DFT results

Within LDA, NbTiMoTe6 in P3m1, trigonal is found to have a calculated bandgap energy of 0.0 eV.